Simulation summary

- RhB (rhodium boride) (space group P63/mmc), (10-10) slab, 5.8 Å thin film: r²SCAN avg. NN distance rNN 2.048 Å, extent of the slab's atomic coordinates along the surface normal 4.704 Å, shortest nearest-neighbor distance 1.925 Å
- Hf-Ti-Ni compound Hf2TiNi (space group P4/mmm), (110) slab, 8.8 Å thin film: r²SCAN avg. NN distance rNN 2.617 Å, extent of the slab's atomic coordinates along the surface normal 6.845 Å, shortest nearest-neighbor distance 2.500 Å
- Ba2HgO2Br2 (space group C2/m), (010) slab, 8.5 Å thin film: HSE avg. NN distance rNN 2.493 Å, extent of the slab's atomic coordinates along the surface normal 6.415 Å, shortest nearest-neighbor distance 1.965 Å
- Ta2WTiC4 (space group I-4m2), (100) surface, 11.0 Å film: r²SCAN avg. NN distance rNN 2.133 Å, extent of the slab's atomic coordinates along the surface normal 9.006 Å, shortest nearest-neighbor distance 2.031 Å
- Ba3Pd2Zn4 (space group C2/m), (110) surface, 8.3 Å film: r²SCAN avg. NN distance rNN 2.734 Å, extent of the slab's atomic coordinates along the surface normal 6.993 Å, shortest nearest-neighbor distance 2.462 Å
- Cs2NbSeCl5 (space group I4mm), (100) slab, 3.6 Å thin film: HSE avg. NN distance rNN 2.651 Å, extent of the slab's atomic coordinates along the surface normal 3.382 Å, shortest nearest-neighbor distance 2.319 Å
- Ti-Mo-Ni compound Ti2MoNi (space group P4/mmm), (110) slab, 4.4 Å thin film: r²SCAN avg. NN distance rNN 2.436 Å, extent of the slab's atomic coordinates along the surface normal 2.085 Å, shortest nearest-neighbor distance 2.397 Å
- Rb2KAt3 (space group P-3m1), (11-20) surface, 10.4 Å film: HSE avg. NN distance rNN 3.635 Å, extent of the slab's atomic coordinates along the surface normal 8.201 Å, shortest nearest-neighbor distance 3.528 Å